First-principles data

Compound	Space group	Case	Method	Remark	Result
rhombohedral yttrium oxyfluoride	-	S on the F site (S_F)	r²SCAN with HSE06 band edges	an unsure finite-size correction; the host's gap may be too narrow; this method missed its lab check	transition level (+3/+5) above E_v 1.90 eV; transition level (+3/+5) below E_c 4.74 eV; transition level (+1/+3) above E_v 1.91 eV; transition level (+1/+3) below E_c 4.73 eV
silicon carbodiimide nitride	Aea2	Ti interstitial (Ti_i)	G0W0@r²SCAN + r²SCAN relaxation energies	a lower state may be missing; less sure for a partly filled d or f shell; the host's gap may be too narrow; not converged with the cell's size; not checked against measurements	donor level (0/+1) above E_v 3.32 eV; acceptor level (−1/0) above E_v 4.41 eV; double acceptor level (−2/−1) above E_v 4.86 eV
an extra Ni atom in porous organosilicate glass (SiCOH) with two methyl groups to three Si	-	mean over cells' lowest sites	r²SCAN	not checked against measurements; the glass is a bond-switching model	double donor level (+1/+2) above E_v 1.03 eV; donor level (0/+1) above E_v 3.42 eV; acceptor level (−1/0) above E_v 5.20 eV
cubic Dy$_2$O$_3$	-	Ni-on-Dy substitution, on the 8a site with 6 O neighbours at a mean 2.28 Å	r²SCAN with HSE06 band edges	less sure for a partly filled d or f shell; a charge may not be stable; the host's gap may be too narrow; this method missed its lab check	donor level (0/+1) above E_v 1.63 eV; donor level (0/+1) below E_c 3.82 eV; acceptor level (−1/0) above E_v 1.86 eV; acceptor level (−1/0) below E_c 3.59 eV